compound	symmetry	system	method	calculated E_gap [eV]
C5H4F2OS2	C2/c	(100) plane strained biaxially by +1.5%	RS-DDH	6.4
ordered ScSe0.2S0.8	Immm	-	HSE06	0.0